BH3 on clean Mo(110), coverage 0.89 per nm², intact | r2SCAN+rVV10 | Q_Bader(adsorbate), net -0.77 e | change in work function on adsorption (ΔΦ) -0.07 eV
gas-phase reaction e + ReO3(OH) → ReO2(OH) + O⁺ + 2e | r2SCAN-D4//ωB97X-D3(BJ) (remark: not checked against measurements) | 0 K thermochemical threshold energy 20.04 eV
zinc-blende GaAs in F-43m, N on As's site, neutral | PBEsol | direction-independent on-site spring constant k of nitrogen 10.9 eV/Å²
a parallel bilayer of H-WTe2 on H-MoTe2 midway between AbA BcB and AbA CaC stacking, sites lettered from the bottom, anions in capitals, strained to a common lattice | optB86b-vdW (remark: not checked against measurements) | electrostatic potential jump from the vacuum below to the vacuum above 37.3 mV
Ta(110) with a terrace Br coverage of 3.3 nm⁻², etch step *TaBr3 + *Br → TaBr4(g) (the Ta is an adatom, and takes Br from the terrace), 1.23 nm² cell | r2SCAN+rVV10 (remark: not checked against measurements) | ΔE_reaction (product adsorbed, most stable form found) 0.29 eV
attack of HCl(aq) that breaks the Si–N bond of Si(NH2)3-NHSiH3 (a cluster representing silicon nitride), 3 further explicit waters, etchant at 1 mol/L, its parts already together, associative path | LC-ωPBE-D3(BJ)/SMD//B3LYP-D4 (remark: this method missed its lab check) | complexation free energy at 25 °C (reactant complex minus separated reactants) -35.9 kJ/mol | ΔG of TS1 for Si-Cl bond formation at 25 °C with respect to the separate reactants 31.0 kJ/mol | G(adduct intermediate) − G(separated reactants) at 25 °C 22.1 kJ/mol | ΔG_TS2 relative to the free reactants (Si-N breaking, T = 25 °C) 28.6 kJ/mol | relative Gibbs energy of the post-reaction complex (25 °C, separated reactants as zero) -46.5 kJ/mol
α-quartz SiO2 in P3221, Pt on Si's site, charge +1, spin 1/2, about C2 symmetry, nucleus: Si with 4 O at 1.59 to 1.68 Å, 3.15 Å from the atom with the most spin, mean of 2 alike | PBEsol on HSE06 geometries (remark: the ground state is unsure) | ∫(ρ↑ − ρ↓) dV over the atom's Voronoi cell 0.001 electrons
3C-silicon carbide in #216, substitutional O impurity at the C site, 3C polytype, charge +1, spin 1/2, about Td symmetry, nucleus: Si with 4 C at 1.88 to 1.92 Å, 2.99 Å from the atom with the most spin, mean of 12 alike | HSE06 (remark: the cell is far too small for this state) | ∫(ρ↑ − ρ↓) dV over the atom's Voronoi cell 0.009 electrons | p contribution to the site's PAW-sphere spin magnetisation 0.001 electrons | d contribution to the site's PAW-sphere spin magnetisation 0.002 electrons
AlN (aluminum nitride), substitutional Sb impurity at the N site, charge 0, atom: Al with 4 N at 1.92 to 1.94 Å, 3.1 Å from the defect | HSE06 ΔSCF on r2SCAN geometries (remark: such values missed their lab check, which had only other elements) | Al 2p XPS chemical shift relative to the defect-free host 0.38 eV
O2 adsorbed on Ru(10-15) | detailed balance with unit sticking on RPBE//rev-vdW-DF2 (remark: the same calculation in rev-vdW-DF2 missed its lab check on binding energies; some starts fell apart, so it may be short-lived) | log10(kd/s⁻¹) for desorption at 200 °C -7.0 | log10(kd/s⁻¹) for desorption at 300 °C -3.0 | log10(kd/s⁻¹) for desorption at 400 °C -0.2
amorphous InGaZnO4 with 6.9 OH/nm², HfCl4 adsorbed on a full inhibitor layer of aniline (bound by aniline + OH* → C6H6N* + H2O; 4.3 per nm²), 1.16 nm² cell | transition-state theory on optB88-vdW//r2SCAN+rVV10 (remark: not checked against measurements; one patch of a glass that a learned potential made; the slab has a lower form; with estimated vibrations) | Arrhenius desorption activation energy of the intact molecule at 250 °C 0.56 eV | log10 of the rate coefficient for molecular desorption in s⁻¹ at 150 °C 9.8 | log10 of the rate coefficient for molecular desorption in s⁻¹ at 250 °C 11.1 | log10 of the rate coefficient for molecular desorption in s⁻¹ at 350 °C 11.9
clean (100)-oriented TiN surface, reaction Zr(NMe2)4 → C8H23N4Zr* + H* (by C-H scission, on the surface's metal atoms; Zr(NMe2)4 = tetrakis(dimethylamido)zirconium), 1.16 nm² cell, gas at 10 Pa | transition-state theory on r2SCAN+rVV10 (remark: this method missed its lab check on sticking probabilities; assumes that the H is carried off; crowded by its periodic images) | log10 of the net rate per site in s⁻¹ at 150 °C, ignoring competing reactions 3.4 | log10 of the net rate per site in s⁻¹ at 250 °C, ignoring competing reactions 4.1 | log10 of the net rate per site in s⁻¹ at 350 °C, ignoring competing reactions 4.1 | log10 of the net rate per site in s⁻¹ at 450 °C, ignoring competing reactions 4.1
gaseous Zr(NEtMe)2, name: bis(ethylmethylamido)zirconium | ωB97M-V//ωB97X-D3(BJ) (remark: a ground state's spin is unsure; spin-contaminated) | Zr(4d) character of the hole left by vertical ionisation 47 % | Zr(5s) character of the hole left by vertical ionisation 44 % | weight of the vertical-ionisation hole orbital outside the span of the occupied free-atom shells 4 % | RMS radius of the orbital vacated by vertical ionization 1.9 Å
gaseous C2F5Cl, name: chloropentafluoroethane | CCSD(T)//ωB97X-D3(BJ) (remark: not checked against measurements) | AEA (highly stretched anion) 0.54 eV
polar orthorhombic (Pca21) Hf0.5Zr0.5O2, (111) film at -1% biaxial strain, one quasi-random Hf16Zr16O64 cell | r2SCAN+rVV10 (remark: not checked against measurements) | cell length a 5.225 Å | lattice parameter b 5.023 Å | c-axis lattice constant 5.047 Å
gas-phase dissociative ionization e⁻ + CH2FCH=CH2 → allyl⁺ + F + 2 e⁻, parent molecule: 3-fluoropropene, allyl: allyl radical | r2SCAN-D4//ωB97X-D3(BJ) | 0 K thermochemical threshold energy 12.22 eV
RuAl in Pm-3m, under a constant hydrostatic pressure of 4 GPa, in tension along [100], other stresses relaxed, stress and strain counted from the hydrostatic state | r2SCAN | transverse strain along [010] at 1% tensile strain -0.3 % | transverse strain along [010] at 2.5% tensile strain -0.8 % | transverse strain along [010] at 5% tensile strain -1.5 % | transverse strain along [010] at 7.5% tensile strain -2.2 % | transverse strain along [010] at 10% tensile strain -2.8 % | transverse strain along [010] at 12.5% tensile strain -3.4 %
hydroxylated anatase TiO2(001) at a terminal OH coverage of 4.7 nm⁻², Ti atom (in Cl2Ti; bonded to 2 Cl, and to 2 O of the surface) of the adsorbed product of the step O-H* + O-TiCl3* → (O)2TiCl2* + HCl (earlier: TiCl4 binds at O-H and loses Cl as HCl), coverage 0.78 per nm² | r2SCAN ΔSCF on r2SCAN+rVV10 geometries (remark: not checked against measurements; the real surface's full reconstruction is left out; the product may have lower forms; less sure for a transition metal in a compound) | ΔBE(Ti 2p3/2) vs. gas-phase TiCl4 (reference Ti bonded to 4 Cl) -1.82 eV | initial-state component of the Ti 2p3/2 binding energy shift with respect to Ti coordinated by 4 Cl atoms in gaseous TiCl4 -0.71 eV | Ti 2p3/2 BE shift due to final-state effects, referenced to Ti with 4 bonded Cl neighbors in TiCl4 vapor -1.11 eV
gas-phase ion-pair formation e⁻ + ZrCl3(OiPr) → ZrCl2(OiPr)⁺ + Cl⁻ + e⁻ | PBE0-D3(BJ)//ωB97X-D3(BJ) (remark: not checked against measurements) | 0 K thermochemical threshold energy 8.40 eV
a (001) superlattice of rutile TiO2 and HfO2, 2 and 1 cation planes in turn, stress-free, space group P21/c | HSE06 on r2SCAN+rVV10 geometries (remark: not checked against measurements; the rutile cell can't hold a distortion that may lower it; functionals give different space groups) | theoretical band gap 3.80 eV
beta-Si3N4 in P63/m, Sb on Si's site, in its lowest form at each charge | r2SCAN (remark: not checked against measurements) | lowest principal value of the elastic dipole tensor for q = +1, EF = E_VBM (positive = expansive) 14.4 eV | P2 (principal elastic dipole components ordered P1 ≤ P2 ≤ P3, positive = expansive), q = +1, EF = E_VBM 16.4 eV | largest principal value of the elastic dipole tensor in charge state +1 with the Fermi level at the VBM (positive for lattice expansion) 16.4 eV
AlClF2 adsorbed on Al/Rh-terminated RhAl(110) | rev-vdW-DF2 (remark: some starts fell apart, so it may be short-lived) | minimum bond length from adsorbed-species aluminum to surface rhodium 2.45 Å | shortest bond from adsorbate Al to surface Al 2.83 Å | minimum bond length from adsorbed-species chlorine to surface rhodium 2.58 Å | minimum bond length from adsorbed-species fluorine to surface aluminum 1.89 Å | internal Al-Cl bond length of the adsorbate 2.27 Å | longest Al–F bond in the adsorbed species 1.83 Å
clean (110) surface of tungsten, tetraisopropoxohafnium adsorbed on a full inhibitor layer of butanethiol (bound by BuSH → C4H9* + S* + ½ H2; 2.7 per nm²), less one molecule per cell,, 1.48 nm² cell | transition-state theory on r2SCAN+rVV10 (remark: not checked against measurements; with estimated vibrations) | Arrhenius desorption activation energy of the intact molecule at 250 °C 2.19 eV | log10 of the prefactor of molecular desorption in s⁻¹ at 250 °C 22.6 | log10 of the rate coefficient for molecular desorption in s⁻¹ at 150 °C -3.5 | log10 of the rate coefficient for molecular desorption in s⁻¹ at 250 °C 1.5 | log10 of the rate coefficient for molecular desorption in s⁻¹ at 350 °C 4.9
bare NiAl(110), surface Al atom (bonded to 6 Ni and 4 Al, and to C of the adsorbate; level with the adsorbate-free surface's top heavy atom) beside reacted CF (split into C (on Al and Ni) and F (on Al)), coverage 1.08 per nm² | RPBE ΔSCF on r2SCAN+rVV10 geometries (remark: its lab check passed, but had no case like this; its calibration, in a metal, may not carry over; other products may be lower) | Al 2p3/2 core-level binding energy relative to EF (calibrated against one experimental peak) 72.63 eV
the third transition state in the aqueous cleavage of the Si-N bond of Si(NHSiH3)2F-NHSiH3 (a cluster model of silicon nitride) by HF with H3PO4, 3 further explicit waters, etchant at 1 mol/L, its parts already together, associative path; at this point: Si-O forms | ωB97M-V/SMD//B3LYP-D4 | bond order (Wiberg) of the Si–N linkage to the departing fragment 0.55 | q_IAO(central Si) 1.86 e | intrinsic atomic orbital (IAO) charge of the departing nitrogen -0.93 e | Si-O Wiberg bond order (forming bond) 0.08
amorphous In-Zn oxide (In:Zn = 1:3), O atom (bonded to 4 Zn; 3.08 Å from the defect) at interstitial H (charge -1; as a hydroxyl; nearest metals Zn at 2.3 Å, Zn at 2.4 Å, In at 2.7 Å, Zn at 2.7 Å and Zn at 2.8 Å) | LAK on r2SCAN geometries (remark: such values missed their lab check; a learned potential made the glass; it may ionize in a larger cell; metals trap two of the electrons, and in HSE06 such forms are almost never as stable as charge +1) | C_Q(¹⁷O) 4.45 MHz
CCHCH2CHC* → CCHCHCHC* + H* on Ir(111) | RPBE//rev-vdW-DF2 (remark: not checked against measurements) | reaction energy for separately adsorbed reactants and products 0.14 eV
an isolated pair of neutral Mn and Sn atoms, lowest electronic state found, spin-unrestricted | scalar-relativistic CCSD(T) (remark: less sure, as one determinant describes the pair poorly; unlike r2SCAN's) | twice the total spin projection (2S_z) at 1.2 Å 1
the gas-phase reaction Zr(MeCp)2Me(OMe) + HF → Zr(MeCp)2MeF + MeOH | CCSD(T)//PBE0-D3(BJ) (remark: not checked against measurements) | reaction enthalpy at 298 K -41.2 kJ/mol
gaseous Fe(C4H6)(CO)3 (C4H6 has SMILES C=CC=C), from the crystal with space group P212121 | rev-vdW-DF2 | dipole moment μ 3.01 D | lowest harmonic wavenumber 67 cm⁻¹ | average Fe–C bond length 1.949 Å
gaseous IrCl(NH2)⁺, triplet, cation of: amidochloroiridium | ωB97X-D3(BJ) | E_ZPE 0.744 eV | lowest harmonic vibrational wavenumber 93 cm⁻¹ | highest harmonic vibrational frequency 3567 cm⁻¹
otherwise clean Si(001)-(2×1) surface, reaction H* + H* → H2(g) (recombinative desorption) at facing atoms of two dimer rows (Ge-H and Ge-H), 2.36 nm² cell | RPBE//r2SCAN+rVV10 (remark: not checked against measurements; a bare dimer is flat rather than buckled in some state; a state with two lone dangling bonds may have a lower, spin-polarized form) | E_rxn to fully separated products 0.44 eV | surface reaction energy excluding product desorption 1.35 eV